HfSeHBr, neutral Se vacancy in a sheet, 36-atom cell, from the pure elements by HSE06 -> defect formation enthalpy ΔHf 3.34 eV
In3Ga3AsSb5 [P3m1], neutral In-on-Ga antisite (site 3 of 3), 36-atom cell, from the pure elements by PET-OMat-S (machine-learned potential) -> defect formation enthalpy ΔHf -0.22 eV
Sc₄In₃AlN₈ [Pm], neutral N monovacancy (V_N) (next to 2 Al, 3 In and 1 Sc), 32-atom simulation cell, with respect to the elemental phases by PBEsol -> defect formation enthalpy ΔHf 2.10 eV
RbHg₂InTe₄ [I222], neutral interstitial In (Inᵢ), 32-atom simulation cell, with respect to the elemental phases by PBEsol+D3(BJ) (remark: doubtful: it includes the strain energy of another functional's geometry) -> defect formation enthalpy ΔHf 0.17 eV
Sc₂FeAu [P4/mmm], neutral antisite Au on the Fe sublattice (Au_Fe), 32-atom simulation cell, with respect to the elemental phases by HSE06 (remark: doubtful: it includes the strain energy of another functional's geometry) -> defect formation enthalpy ΔHf -1.64 eV
CoAl6Ge2 [P31m], neutral Ge vacancy, 27-atom cell, from the pure elements by PBEsol (remark: doubtful) -> defect formation enthalpy ΔHf 1.41 eV
Ti₃TaRu₂ [P4/mmm], neutral Ti monovacancy (V_Ti) (8-fold site), 24-atom simulation cell, with respect to the elemental phases by r²SCAN -> defect formation enthalpy ΔHf 4.19 eV
Hf₂ZrTiS₈ [P3m1], neutral Hf monovacancy (V_Hf) (site 1 of 2), 36-atom simulation cell, with respect to the elemental phases by r2SCAN+D3(BJ) -> defect formation enthalpy ΔHf 8.03 eV
pseudo-hollandite TlCr₅S₈, neutral S monovacancy (V_S) (site 3 of 4), 28-atom simulation cell, with respect to the elemental phases by PBEsol (remark: not the ground state; doubtful: it relaxed to a cell whose proportions differ from the given one's by over 8%) -> defect formation enthalpy ΔHf 2.75 eV
ordered Ge₀.₆Si₀.₄ [I4₁/amd], neutral H in an interstitial position (Hᵢ), 30-atom supercell, Si-rich conditions by r²SCAN -> defect formation enthalpy ΔHf 1.69 eV
Ti₄MoAl₃ [Cm], neutral Ti monovacancy (V_Ti) (next to 2 Al, 2 Mo and 8 Ti), 32-atom simulation cell, with respect to the elemental phases by r²SCAN -> defect formation enthalpy ΔHf 2.65 eV
La3Au2Cu4 [C2/m], neutral Au vacancy, 27-atom cell, from the pure elements by r²SCAN -> defect formation enthalpy ΔHf 2.08 eV
MgVO₂ [C2/m], neutral vanadium monovacancy (v_V), 32-atom simulation cell, with respect to the elemental phases by optPBE-vdW (remark: doubtful: it includes the strain energy of another functional's geometry) -> defect formation enthalpy ΔHf -1.21 eV
LaAlTa₂O₈ [Cm], neutral Ta monovacancy (V_Ta) (site 1 of 2), 24-atom simulation cell, with respect to the elemental phases by HSE06 (remark: doubtful: it includes the strain energy of another functional's geometry) -> defect formation enthalpy ΔHf 15.60 eV
AgCu₂Al₄ [R3̄m], neutral Ag monovacancy (V_Ag), 28-atom simulation cell, with respect to the elemental phases by r²SCAN -> defect formation enthalpy ΔHf 0.83 eV
LiTl₂FeF₆ [Fm3̄m], neutral Tl monovacancy (V_Tl), 40-atom simulation cell, with respect to the elemental phases by PBEsol -> defect formation enthalpy ΔHf 2.61 eV